Simulation summary

Formula	Symmetry	Case	Functional	Remark	Result	measured
MnRh16Pt7	Cm	-	DFT (r2SCAN)	-	formation energy from the elements -0.1 eV per atom	-
hexagonal Hf3GaC2	P6_3/mmc	dilute Nb solute	DFT (r2SCAN)	-	dissolution energy of niobium -0.69 eV; solution enthalpy ΔH_sol of Nb at the solid solubility limit 0.00 eV; Nb impurity relaxation volume Ω_rel -3.1 Å^3	-
cubic Zr4Pd2N	Fd-3m	-	RPBE	−3.43 eV and −3.06 eV on other faces	energy of oxygen adsorption with the revised Perdew–Burke–Ernzerhof (RPBE) functional -3.329 eV	-
hexagonal KRh2Sn	P6_3/mmc	-	DFT (r2SCAN)	-	formation energy from the elements -0.1 eV per atom	-
rhombohedral Mn3WO6(11-20) surface	R-3	on: anion, u: W 0	r²SCAN+U with 0 eV on W	-	anion-site hydrogen adsorption energy ΔE_ads 0.15 eV	-
CdAlAsS	R3m	-	r²SCAN+rVV10	-	total magnetic moment per atom 0.0 Bohr magnetons per atom	-
orthorhombic ordered Mg0.5Zn0.5O	Pnma	-	DFT (r2SCAN)	-	mean atomic volume 10 Å3/atom	-
AlB2-type ScB2	P6/mmm	-	DFT (r2SCAN)	-	crystallographic density Dx 3.67 g/cm³; energy above the convex hull of competing phases -463 meV atom⁻¹; cohesive energy (E_coh) 6.37 eV per atom; total DOS at the Fermi energy 0.28 per eV per atom	density = 3.67 g/cm³ (hexagonal)
ScWO4	P-1	-	DFT (r2SCAN)	-	total magnetic moment per atom 0.0 Bohr magnetons per atom	-
hexagonal Hf2Al3C4	P6_3/mmc	fluorine interstitial (F_i)	DFT (r2SCAN)	-	binding energy of an extra fluorine atom to the host lattice 1.50 eV; relaxation volume of one F interstitial 7.6 Å^3; change in total magnetization of the cell upon insertion of one F atom 0.00 μ_B	-
tetragonal Zn2GaPN4	I-4	carbon atom occupying a nitrogen lattice site (C_N)	the study of a defect (r²SCAN, along one configuration coordinate)	-	FWHM of the defect emission band at 300 K 0.51 eV; Huang-Rhys factor of the defect 7.5	-
cubic TiTa2Mo	F-43m	-	DFT (r2SCAN)	-	shear modulus G 45 GPa; Young's modulus 126 GPa	-
Mg5Pt3	P63/mcm	-	DFT (r2SCAN)	-	mean atomic volume 18 Å3/atom	-
trigonal In2MoO6	P321	neutral oxygen vacancy defect (Vac_O)	DFT (r2SCAN)	unsure	change in net spin moment caused by a single vacancy 0.00 μ_B	-
trigonal YCuS2	P3m1	-	DFT (r2SCAN)	-	total magnetic moment per atom 0.0 Bohr magnetons per atom	-
ilmenite CdTiO3	R-3	-	hybrid DFT (HSE06)	-	n-type Fermi surface complexity factor Nv*K* from HSE06 7.6; HSE06 electron effective mass along the lightest direction 0.92 m0; HSE06 conduction-band effective mass in the heavy-mass direction 4.90 m0; smallest HSE06 direct gap between the first and second conduction bands near the band edge 0.58 eV; assured Nv*K* for electrons (HSE06) 7.6; assured DOS mass md* for electrons from HSE06 7.75 m0	-